DFT results

When a Ga vacancy near the interface of pseudomorphic Al0.25Ga0.75N on GaN(0001) (1.6 Å into the Al0.25Ga0.75N from interface 1, the Ga face, (0001), of GaN against Al0.25Ga0.75N, at a site bonded to 4 N) is calculated with DFT-HSE06 (remark: one site in one model; the defect moves or rebonds away from this site; this method missed its lab check), the Fermi-contact term A_iso for N-14, atom of highest spin density, q = +2 is 54.7 MHz.

We ran HSE06+D3(BJ) on an S vacancy with added N near the interface of amorphous Al2O3 on monolayer MoS2 (1.5 Å into the monolayer MoS2 from interface 1) (remark: one site in one model; this method missed its lab check) and found that its Fermi-contact term A_iso for N-14, atom of highest spin density, q = 0 is 35.6 MHz.

We ran DFT-HSE06 on a Ga-site vacancy with H added, near the interface of Al₂SiO₅ on GaN(0001) (3.5 Å into the GaN from interface 1, the Ga face, (0001), of GaN against Al2SiO5) (remark: one site in one model; the defect moves or rebonds away from this site; this method missed its lab check) and found that its Fermi-contact term A_iso for N-14, atom of highest spin density, q = +3 is 39.2 MHz.

When an Si₂=N• dangling bond with added F near the polar-face Si₃N₄/GaN interface (5.4 Å into the amorphous Si3N4 from interface 1, the Ga face, (0001), of GaN against Si3N4) is calculated with DFT-HSE06 (remark: one site in one model; the passivant doesn't stay bonded at the defect; the defect moves or rebonds away from this site; this method missed its lab check), the Fermi-contact term A_iso for N-14, atom of highest spin density, q = -1 is 25.1 MHz.